r²SCAN run on HfV8W3 (space group P3m1, trigonal), neutral Vac_{W} center (next to 3 Hf, 12 V and 1 W), 36-atom cell, from the pure elements finished: E_f = 6.16 eV